DFT results

Calculations on ordered Hf₀.₂Ti₀.₈N (No. 139) (uniaxial ε_[110] = +2.25%, ε⊥ = 0) with r²SCAN yield a density of states within about 0.2 eV of the Fermi level of 0.428 states/eV per atom, an energy relative to the unstrained cell of 8.609 meV/atom and a uniaxial stress, positive in tension of 11.58 GPa. With r²SCAN, we obtain for Cd2SnSSe2 (P-3m1) a density of states within about 0.2 eV of the Fermi level of 0.069 states/eV per atom. Calculations on RuCoIr6 (P4/mmm) with LAK yield a density of states within about 0.2 eV of the Fermi level of 1.045 states/eV per atom. Calculations on Ta₄SnC₂As (No. 187) with PBEsol yield a density of states within about 0.2 eV of the Fermi level of 0.403 states/eV per atom.